Calculated properties

Q: What does r2SCAN meta-GGA give for Ag substituting for Cd (next to 1 S and 3 Te) in Cd3STe2 in P3m1 (3.7% Ag)?
A: The lattice constant a is 4.455 Å, the lattice constant c is 11.03 Å, the mean distance from the doped site to its 4 nearest neighbours is 2.697 Å and the change in volume per atom is -0.571 %.

Q: What does r2SCAN meta-GGA give for the Bi_As defect in chalcopyrite ZnGeAs2 in I-42d, #122 (site fraction 1/16)?
A: The lattice constant a is 5.721 Å, the lattice constant c is 11.26 Å, the mean distance from the doped site to its 4 nearest neighbours is 2.654 Å and the change in volume per atom is 2.194 %.

Q: What does r2SCAN meta-GGA give for orthorhombic CaPtAl in Pbcm, #57?
A: The lattice constant a is 5.859 Å, the lattice constant b is 7.519 Å, the lattice constant c is 5.663 Å, the density is 6.979 g/cm³, the mean distance to the nearest neighbour is 2.682 Å and the shortest distance between two atoms is 2.526 Å.

Task: estimate the HSE06 hybrid DFT result for pyrite-type SnO2.
Answer: lattice constant a 5.087 Å

Q: What does r2SCAN meta-GGA give for HfZrTi2Si8 in Pmm2?
A: The lattice constant a is 3.602 Å, the lattice constant b is 3.615 Å and the lattice constant c is 14.11 Å.

Task: estimate the r2SCAN meta-GGA result for Au substituting for Pd (site 3 of 3) in Sr2Pd4Ge3Si in P-4m2 (1 in 16).
Answer: lattice constant a 4.372 Å, lattice constant c 10.25 Å, mean distance from the doped site to its 5 nearest neighbours 2.630 Å and change in volume per atom 0.591 %

Task: estimate the r2SCAN meta-GGA result for monoclinic In4Al2N5As in Cm, #8.
Answer: lattice constant a 13.40 Å, lattice constant b 3.425 Å and lattice constant c 8.348 Å

Q: What does GGA-PBEsol give for rhombohedral Mg4Au3As in R-3m, #166?
A: The lattice constant a is 4.631 Å, the lattice constant c is 22.95 Å, the density is 8.918 g/cm³, the mean distance to the nearest neighbour is 2.800 Å and the shortest distance between two atoms is 2.763 Å.